First-principles data

Tl₃InTe₄ in I4̄2m, temperature: 300 | r2SCAN+rVV10 | largest eigenvalue of κ_lat (r2SCAN, phonon BTE, T = 300 K): 0.64 W m-1 K-1 | isotope-pure κ_ph at T = 300 K, averaged over directions (BTE, r2SCAN): 0.39 W m-1 K-1 | r2SCAN BTE 4ph share of heat-carrying phonon scattering at T = 300 K: 27.5 % | phonon mean free path at 50% cumulative lattice thermal conductivity at 300 K (BTE, r2SCAN): 4.7 nm | r2SCAN-BTE κ_l ∥ a at 300 K: 0.26 W m-1 K-1 | κ_L along b at 300 K (r2SCAN, phonon BTE): 0.26 W m-1 K-1